DFT (PBEsol) run on SnTiO3 (R-3c) finished: median energy of optical excitations = 4.407 eV, harmonic average of the effective mass of holes over crystal directions = 0.409 m0
HSE06 hybrid DFT run on Ni4Cu5 (I4/mmm, no. 139) (remark: doubtful) finished: E_form = 0.03 eV per atom
r2SCAN+rVV10 run on Ta3Ag (Pm-3n, no. 223) finished: average DOS within approximately ±0.2 eV of the Fermi level = 1.456 states/eV per atom
rev-vdW-DF2 run on CdGe3Zn2O6 (Cmm2) finished: E_form = -1.10 eV per atom
PBEsol+SOC run on Ti3MoRu3Co (P4mm, no. 99) finished: magnetic moment = 0.19 Bohr magnetons per atom
r2SCAN meta-GGA run on BaCaPb (P4/nmm, no. 129) finished: electron band mass = 0.18 m0
HSE06 hybrid DFT run on Ni4V2Ge5 (Ibam) finished: computed bandgap energy = 0.00 eV
WC run on Al5PAs4 (R-3m, no. 166) (remark: doubtful: it includes the strain energy of another functional's geometry) finished: E_form = -0.28 eV per atom
r2SCAN+rVV10 run on Sr2In3GaO8 (R-3m, no. 166) (remark: doubtful) finished: harmonic average of the effective mass of holes over crystal directions = 1.901 m0
rVV10 run on C6H2Br2N2O (P2_12_12_1, no. 19) finished: E_form = 0.05 eV per atom
r2SCAN meta-GGA run on GaB4P5 (R3m, no. 160), biaxial ε_∥ = -1%, (0001) plane finished: atomic volume = 12.9 Å³ per atom
DFT (PBEsol) run on La2Li3AlSn4 (P-4m2, no. 115), at the lattice parameters of La2Ag3AlSn4 finished: reflectivity at 589 nm = 54.71 %, optical constant n at 589 nm = 4.031, Im(ñ) at 589 nm = 3.208, optical constant n at 193 nm = 0.718, Im(ñ) at 193 nm = 1.970